Formula & Symmetry & System & Theory & Remark & Result \\
\hline
hafnon (hafnium silicate) & - & missing silicon atom, charge -1, spin 1/2, about C1 symmetry, nucleus: O with 2 Hf at 1.95 to 1.96 Å, 2.49 Å from the atom with the most spin & hybrid DFT (HSE06) & the sign means little, as η is near 1 & ¹⁷O quadrupolar coupling constant C$_Q$ -0.78 MHz; quadrupole asymmetry parameter 1 \\
baddeleyite-type hafnium oxide & - & tin-on-hafnium substitution, charge +1, spin 1/2, about C1 symmetry, nucleus: O with 1 Sn at 2.16 Å and 2 Hf at 2.17 to 2.24 Å, with the most spin & r2SCAN on HSE06 geometries & - & ¹⁷O quadrupolar coupling constant C$_Q$ -8.71 MHz; net spin within the atom's Voronoi cell 0.589 electrons \\
bixbyite In2O3 & Ia-3 & Ca on In's site, charge 0, spin 1/2, on the In site with 6 O at a mean 2.18 Å, about C1 symmetry, nucleus: O with 4 In at 2.13 to 2.29 Å, 2.73 Å from the atom with the most spin & r2SCAN on HSE06 geometries & a lower, rearranged state exists & ¹⁷O quadrupolar coupling constant C$_Q$ -1.78 MHz; net spin within the atom's Voronoi cell 0.125 electrons \\
A-lanthanum oxide & - & oxygen interstitial, charge +1, spin 1/2, about Ci symmetry, nucleus: O with 1 O at 1.32 Å and 3 La at 2.55 to 2.60 Å, part of the defect and with the most spin, mean of 2 alike & PBEsol on HSE06 geometries & this charge is never the stable one; the sign means little, as η is near 1 & ¹⁷O quadrupolar coupling constant C$_Q$ 12.5 MHz \\